r2SCAN run on cubic perovskite BiAlO3 (#221) finished: volume = 10.6 Å³ per atom
PET-OMat-S (machine-learned potential) run on LaAlO3 (lanthanum aluminum oxide) (#74), (001)-plane biaxial strain: -2% finished: energy relative to the unstrained cell = 11.45 meV/atom, mean in-plane stress, positive in tension = -8.556 GPa
PBE run on B2NP (#160) finished: lowest optical phonon at the zone centre (negative if imaginary) = 296.9 cm⁻¹
PBEsol run on CsFe2SiAs (I4mm), spins ferromagnetic finished: density of states within about 0.4 eV of the Fermi level = 0.801 states/eV per atom, spin polarisation near the Fermi level = -62.87 %, largest spin moment on one atom = 1.349 μB
r2SCAN run on Mg3CdZn2O6 (magnesium cadmium zinc oxide) (#6) finished: volume = 12.5 Å³ per atom
HSE06@PBE run on Mg2ZnO3 (magnesium zinc oxide) (#47), under 1.5 GPa finished: theoretical smallest direct gap = 4.591 eV
MACE-MPA-0 (machine-learned potential) run on ordered Na2Mo0.5W0.5O4 (#216) finished: volume = 14.1 Å³ per atom
PET-OMat-S (machine-learned potential) run on RuSi2 (ruthenium silicide) (#191) finished: energy relative to the fluorite structure = 551.4 meV/atom
PBE run on Gd3CeO4 (gadolinium cerium oxide) (#38), under 15 GPa finished: lattice constant a = 3.673 Å, lattice constant b = 7.354 Å, lattice constant c = 10.40 Å, density = 7.987 g/cm³, mean distance to the nearest neighbour = 2.245 Å
PBE+D3(BJ) run on Bi3SbSe6, atomically thin sheet (remark: doubtful) finished: electron affinity = 4.89 eV
LDA run on Mg2CuZnO4 (magnesium copper zinc oxide) (#123), using the Mg2CdZnO4 cell parameters finished: density of states within about 0.2 eV of the Fermi level = 0.200 states/eV per atom, largest spin moment on one atom = 0.000 μB
PBE run on Ba2HfO4 (I4/mmm), at 4 GPa (remark: doubtful) finished: shortest distance from Ba to its first shell of neighbours = 2.634 Å
PBEsol run on In6PNAs4 (#25), (001)-plane biaxial strain: -1.2% finished: lattice constant a = 4.092 Å, lattice constant b = 12.41 Å, lattice constant c = 5.896 Å, density = 5.734 g/cm³, mean distance to the nearest neighbour = 2.442 Å, shortest distance from As to its first shell of neighbours = 2.596 Å
PBEsol run on ordered Ba0.5Sr0.5HfO3 (#123), (110)-plane biaxial strain: +1.6% finished: strain normal to the (110) plane = -1.063 %
PBEsol run on pyrophanite (MnTiO3) (R-3), -3% biaxial strain in the (0001) plane finished: net magnetic moment = 0.00 μB per atom
PET-MAD-S 1.6 (machine-learned potential) run on ordered Sn0.25Si0.75Se2 (#81) finished: formation energy = -0.48 eV per atom
PBE+D3(BJ) run on VReS2Se2 (#156) finished: density of states within about 0.2 eV of the Fermi level = 0.786 states/eV per atom
PBE run on CdMnO2 (R-3m), +2.4% biaxial strain in the (0001) plane finished: net magnetic moment = 1.24 μB per atom
CHGNet 0.3.0 (machine-learned potential) run on CsF (cesium fluoride), atomically thin sheet finished: mean in-plane Young's modulus of the sheet = 22.57 N/m
LAK run on ReMoO6 (rhenium molybdenum oxide) (#123) (remark: doubtful: it includes the strain energy of another functional's geometry) finished: formation energy = -1.93 eV per atom
PBEsol run on cubic CsPbBr3 (Pm-3m) (remark: without LO-TO splitting) finished: highest zone-center phonon frequency = 94 cm⁻¹
MACE-MPA-0 (machine-learned potential) run on Ba2SnPbO6 (barium tin lead oxide) (#123) finished: elastic constant C44 = 59.01 GPa
PBE run on TiWN2 (titanium tungsten nitride) (#156) finished: lattice constant a = 3.061 Å, lattice constant c = 5.900 Å, density = 9.007 g/cm³, mean distance to the nearest neighbour = 1.950 Å
PBEsol run on Co-Pd compound Co3Pd (#12), ferromagnetic configuration finished: volume = 11.6 Å³ per atom
LDA run on Ta-W-Co compound TaW2Co2 (#139) finished: formation energy = 0.04 eV per atom
HSEsol run on HfNI, atomically thin sheet finished: theoretical smallest direct gap = 2.942 eV
PBEsol run on theta-TaN (P-6m2), +2.4% uniaxial strain along [0001] finished: lowest optical phonon at the zone centre (negative if imaginary) = 508.2 cm⁻¹
LDA run on Co-Cu compound Co3Cu5 (#10) finished: net magnetic moment = 0.59 μB per atom
LDA run on YSeH (P-6m2), +2.4% uniaxial strain along [11-20], other dimensions held (remark: without LO-TO splitting) finished: highest zone-center phonon frequency = 1113 cm⁻¹
PBE run on AgBr (silver bromide), atomically thin sheet finished: theoretical smallest direct gap = 1.837 eV
r2SCAN run on PbSc2B2Se7 (R32) finished: density = 3.526 g/cm³, mean distance to the nearest neighbour = 2.167 Å, lattice constant a = 6.562 Å, lattice constant c = 33.02 Å, mean distance from the Se site to its first shell of neighbours = 2.073 Å
HSE06 run on Bi2Te3 (bismuth telluride) (#166), under 4.5 GPa finished: theoretical band gap = 0.54 eV [experimental value: Bi2Te3 (tetradymite-type, R-3m) at ambient pressure: band gap = 0.13 eV (300 K)]